Calculated properties

We ran HSE06+D3(BJ) on a 2D slab of indium monotelluride (P6̄m2, no. 187) (1-layer) and found that its IP is 5.88 eV.
When Al₂PAs(112̄0) surface (R3m, no. 160) (film 5.9 angstroms in thickness) is calculated with PW91, the IP is 5.34 eV.
When a 2D slab of GeSSe (P2₁/m, no. 11) (1-layer) is calculated with vdW-DF-cx, the IP is 5.75 eV.
We ran DFT (LDA) on CaMgS₂(101̄0) surface (R3̄m, no. 166) (film 4.5 angstroms in thickness) and found that its IP is 5.06 eV.
When a 2D slab of Hf₄ZrSe₁₀ (C2/m, no. 12) (1-layer) is calculated with r2SCAN+D3(BJ), the IP is 5.91 eV.
When SnGeO₄(110) surface (I4₁md, no. 109) (film 7.0 angstroms in thickness) is calculated with PBE+D3, the IP is 7.88 eV.
When magnesium sulfide(101̄0) surface (P6₃mc, no. 186) (film 6.9 angstroms in thickness) is calculated with RPBE, the IP is 6.06 eV.
When a 2D slab of MgFeClBr₃ is calculated with DFT-r2SCAN, the IP is 5.72 eV.
When Ge₂SeTe(010) surface (Cm, no. 8) (film 8.1 angstroms in thickness) is calculated with WC, the IP is 4.92 eV.
When a (001)-oriented film of cesium iodide (film thickness ~8 Å) is calculated with DFT (LDA), the IP is 5.61 eV.
We ran PBE+D3(BJ) on K₄OI₂(100) surface (I4/mmm, no. 139) (film 13.4 angstroms in thickness) and found that its IP is 2.53 eV.
When the (001) surface of LaNbO4 (I41/a) (5.7 Å film) is calculated with HSE06@PBE, the IP is 7.94 eV.
We ran DFT-PBE on monoclinic zirconia(001) surface (film 10.3 angstroms in thickness) and found that its IP is 7.00 eV.
We ran DFT-PBE on the (11-20) surface of AlGaN2 (P3m1) (7.9 Å film) and found that its IP is 5.69 eV.
When a (010)-oriented film of Ga₂AlNP₂ (film thickness ~7 Å, plane indexed on the ordered lattice, Sb replacing the outermost P atoms) is calculated with DFT-PBE, the IP is 5.11 eV.
We ran DFT-PBE on the (11-20) surface of In2CO (P3m1) (7.4 Å film) and found that its IP is 4.90 eV.